Simulation summary

Calculations on C₆H₆(ad) → cyclo-CCHCHCHCHCH(ad) + H(ad) on ruthenium (101̄5) with harmonic transition-state theory on RPBE//rev-vdW-DF2 yield a log10 of the forward rate constant in s⁻¹ (200 °C) of 6.5, a log10 of the forward rate constant in s⁻¹ (300 °C) of 7.5, a log10 of the forward rate constant in s⁻¹ (400 °C) of 8.3, a log10 of the backward rate constant in s⁻¹ (300 °C, per site at unit coverages) of 6.9 and a log10 of the reaction probability per collision from the gas (300 °C) of -0.9.

Calculations on formation of cyclo[CCCHCH(O)CHCH]* and H* from cyclo[CCHCHCH(O)CHCH]* on the Mo(110) facet with harmonic transition-state theory on rev-vdW-DF2 (remark: this method missed its lab check on barriers) yield a log10 of the forward rate constant in s⁻¹ (200 °C) of 10.0, a log10 of the forward rate constant in s⁻¹ (300 °C) of 10.5, a log10 of the forward rate constant in s⁻¹ (400 °C) of 10.9 and a log10 of the backward rate constant in s⁻¹ (300 °C, per site at unit coverages) of 4.8.